First-principles data

| Formula | Space group | Case | Method | Remark | Result |
|---|---|---|---|---|---|
| CuSiP$_2$ | I$\bar{4}$2d, No. 122 | ε_[100] = -3.6%, uniaxial | SG4 | - | mean atomic volume 17.3 Å³/atom |
| Mg$_3$BeS$_2$Te$_2$ | R3m, No. 160 | - | optB88-vdW | - | E$_{form}$ -1.14 eV/atom |
| Mg-Zn-In-Ga compound Mg$_{12}$Zn$_2$In$_3$Ga | P$\bar{6}$, No. 174 | - | PET-OMat-S (machine-learned potential) | - | mean atomic volume 21.4 Å³/atom |
| Kr | P63/mmc | - | HSE06+D3 | doubtful: two programs disagree under rev-vdW-DF2 | mean atomic volume 55.6 Å³/atom |